First-principles data

| Formula | Space group | Functional | Enthalpy of formation [eV per atom] |
|---|---|---|---|
| trigonal GeBiSb3Se7 | P3m1 | LDA | -0.3 |